First-principles data

According to DFT-PBE, the (110) surface of Heusler TiCo2Sn (Fm-3m) (4.3 Å film) has a mean density of states in a window of roughly ±0.2 eV centred on E<sub>F</sub> of 0.970 states/eV per atom, a spin polarization P close to the Fermi level of 2.12 % and a largest local magnetic moment (spin contribution) of 0.099 Bohr magnetons.
At the DFT-PBEsol level, a (11-20) slab of hexagonal MnCo (P-6m2, no. 187) (t<sub>film</sub> = 8.5 Å) (remark: doubtful) shows a mean density of states in a window of roughly ±0.2 eV centred on E<sub>F</sub> of 1.925 states/eV per atom.
According to DFT-PBEsol, the (11-20) surface of HfMoN2 (P-6m2) (9.0 Å film) has a mean density of states in a window of roughly ±0.2 eV centred on E<sub>F</sub> of 0.546 states/eV per atom.
At the DFT-r2SCAN level, trigonal TiMoN<sub>2</sub> (P-3m1, no. 164) shows a mean density of states in a window of roughly ±0.2 eV centred on E<sub>F</sub> of 0.271 states/eV per atom and an average v<sub>F</sub> of 3.784 10⁵ m/s.
According to rev-vdW-DF2, a free-standing 2D crystal of 2H-niobium disulfide (1 monolayer) has a mean density of states in a window of roughly ±0.2 eV centred on E<sub>F</sub> of 0.863 states/eV per atom.
At the DFT (LDA) level, trigonal CoNi<sub>2</sub> (P-3m1, no. 164) shows a mean density of states in a window of roughly ±0.2 eV centred on E<sub>F</sub> of 1.190 states/eV per atom, an average v<sub>F</sub> of 3.083 10⁵ m/s, a spin polarization P close to the Fermi level of -73.60 % and a largest local magnetic moment (spin contribution) of 1.716 Bohr magnetons.
According to DFT-PBE, a (100) slab of tetragonal Co<sub>2</sub>ZrSi<sub>2</sub> (I4/mmm, no. 139) (t<sub>film</sub> = 7.4 Å) has a mean density of states in a window of roughly ±0.2 eV centred on E<sub>F</sub> of 1.045 states/eV per atom.
According to DFT-PBEsol, a (100) thin film of InBi (indium bismuthide) (t ≈ 12 Å, outermost Bi atoms replaced with P) (remark: doubtful) has a mean density of states in a window of roughly ±0.2 eV centred on E<sub>F</sub> of 0.237 states/eV per atom.
At the DFT-PBEsol level, RuIr (R-3m) shows a mean density of states in a window of roughly ±0.2 eV centred on E<sub>F</sub> of 0.890 states/eV per atom and an average v<sub>F</sub> of 7.110 10⁵ m/s.
At the DFT-PBEsol level, a (101) film of CuO (about 10 Å thick) shows a mean density of states in a window of roughly ±0.2 eV centred on E<sub>F</sub> of 0.613 states/eV per atom.
At the DFT-PBE level, the (101) surface of LaRu2P2 (I4/mmm) (3.8 Å film) shows a mean density of states in a window of roughly ±0.2 eV centred on E<sub>F</sub> of 1.192 states/eV per atom.
According to DFT-PBEsol, a (001) slab of orthorhombic Ta<sub>2</sub>NbSi<sub>6</sub> (C222, no. 21) (t<sub>film</sub> = 6.6 Å) has a mean density of states in a window of roughly ±0.2 eV centred on E<sub>F</sub> of 0.843 states/eV per atom.
According to DFT-PBEsol, a (010) thin film of BeNi<sub>3</sub>Al<sub>2</sub> (thickness ≈ 12 Å, indexed as {110} in the underlying cubic cell, In substituted for the outermost Al) has a mean density of states in a window of roughly ±0.2 eV centred on E<sub>F</sub> of 0.544 states/eV per atom.
At the DFT-r2SCAN level, a (010) slab of orthorhombic TaNb<sub>2</sub>CN<sub>2</sub> (Imm2, no. 44) (t<sub>film</sub> = 4.4 Å) shows a mean density of states in a window of roughly ±0.2 eV centred on E<sub>F</sub> of 0.319 states/eV per atom.
At the DFT (LDA) level, a (010) slab of orthorhombic CoNiSi<sub>2</sub> (Pmc2<sub>1</sub>, no. 26) (t<sub>film</sub> = 11.6 Å) shows a mean density of states in a window of roughly ±0.2 eV centred on E<sub>F</sub> of 0.502 states/eV per atom.
According to DFT-r2SCAN, monoclinic TiWGe<sub>2</sub>Si<sub>2</sub> (C2, no. 5) has a mean density of states in a window of roughly ±0.2 eV centred on E<sub>F</sub> of 0.366 states/eV per atom.